First-principles data

PET-OMat-S (machine-learned potential) run on B8 AlP, Pd on the Al site, 1 in 24 finished: substitution energy = 0.5 eV
MACE-MPA-0 (machine-learned potential) run on NiAs-type ScTe, Ag on the Sc site, 1 in 18 finished: substitution energy = 1.7 eV
DFT (LDA) run on Ga2 In2 P3 Sb1 (P3m1, #156), Si on the P site (site 1 of 3), 1 in 12 (remark: doubtful: it includes the strain energy of another functional's geometry) finished: substitution energy = 1.1 eV
HSE06+D3(BJ) run on Pt5 S1 Se4 Te5 (P3m1, #156), P on the Se site (site 4 of 4), 1 in 12 finished: substitution energy = 0.2 eV
r²SCAN-L run on Eu1 In1 Pt4 (F-43m, #216), Sr on the Eu site, 1 in 4 (remark: doubtful: it includes the strain energy of another functional's geometry) finished: substitution energy = 0.5 eV
r²SCAN+rVV10 run on Cu1 Sc3 (Pnma, #62), Ni on the Cu site, 1 in 8 finished: substitution energy = -0.4 eV
r²SCAN+rVV10 run on Al3 Co2 Cu4 Pt1 (P3m1, #156), Ni on the Cu site (site 4 of 4), 1 in 12 (remark: doubtful: it includes the strain energy of another functional's geometry) finished: substitution energy = -0.1 eV
r²SCAN+rVV10 run on P2 Rh2 Sr1 (P3221, #154), Ir on the Rh site (site 2 of 2), 1 in 12 finished: substitution energy = 0.1 eV